CaScCu2Ga2 (space group P-3m1), neutral Ga on the Sc site, 36-atom cell, chemical potentials of the pure elements | PBEsol | formation energy E_f: 1.5 eV
Ga4NP2Sb (space group P3m1), neutral Sb-on-N antisite, 32-atom cell, from the pure elements | PET-MAD-S 1.6 (machine-learned potential) | formation energy E_f: -0.5 eV
KEuSiS4 (space group P2_1/m), neutral vacant Si site, 28-atom cell, chemical potentials of the pure elements | PET-OMat-S (machine-learned potential) | formation energy E_f: 3.4 eV
ordered GaAs0.625Sb0.375 (space group Pmm2), neutral As on the Ga site (site 1 of 6), 32-atom cell, chemical potentials of the pure elements | PET-OMat-S (machine-learned potential) | formation energy E_f: 1.4 eV
Rb2Zn2OS2 (space group C2/m), neutral vacant O site, 28-atom cell, chemical potentials of the pure elements | r2SCAN+rVV10 | formation energy E_f: 4.3 eV
ZrMn2B2 (space group I4/mmm), neutral vacant Zr site, 25-atom cell, chemical potentials of the pure elements | PBEsol | formation energy E_f: 5.8 eV
YNbO4 (yttrium niobate) (space group P2/c), neutral Nb on the Y site, 24-atom cell, chemical potentials of the pure elements | WC (remark: doubtful: it includes the strain energy of another functional's geometry) | formation energy E_f: 5.4 eV
Hg3Zn2SeTe4 (space group Imm2), neutral Se-on-Te antisite (site 4 of 4), 30-atom cell, from the pure elements | PBEsol+D3(BJ) (remark: doubtful: it includes the strain energy of another functional's geometry) | formation energy E_f: -0.1 eV
MgPb3Se2Te2 (space group R3m), neutral Te on the Pb site (site 2 of 3), 32-atom cell, chemical potentials of the pure elements | MACE-MPA-0 (machine-learned potential) | formation energy E_f: 1.7 eV
ScBiO3 (space group P-1), neutral vacant O site (next to 1 Bi and 1 Sc), 30-atom cell, chemical potentials of the pure elements | HSE06 (remark: doubtful: it includes the strain energy of another functional's geometry) | formation energy E_f: 3.4 eV
Ti4V2C3N3 (space group P3m1), neutral C on the N site (site 2 of 3), 48-atom cell, chemical potentials of the pure elements | r2SCAN | formation energy E_f: 1.6 eV
NiSe2V2O10 (space group P-1), neutral Ni on the Se site, 30-atom cell, chemical potentials of the pure elements | PBEsol | formation energy E_f: 1.9 eV
ordered Si0.5Ge0.4Sn0.1 (space group C2), neutral Sn on the Si site (next to 1 Ge, 2 Si and 1 Sn), 40-atom cell, chemical potentials of the pure elements | PBEsol | formation energy E_f: 0.3 eV
NbW3S4Se4 (space group P-6m2), neutral W on the Se site (site 2 of 2), 36-atom cell, chemical potentials of the pure elements | r2SCAN+rVV10 | formation energy E_f: 4.8 eV
KPO2H2 (space group C2/c), neutral H vacancy, 24-atom cell, from the pure elements | LDA (remark: doubtful: it includes the strain energy of another functional's geometry) | formation energy E_f: 1.6 eV
CaMg6Y2 (space group P-31m), neutral interstitial Mg, 54-atom cell, chemical potentials of the pure elements | OFR2 (remark: doubtful: it includes the strain energy of another functional's geometry) | formation energy E_f: 0.3 eV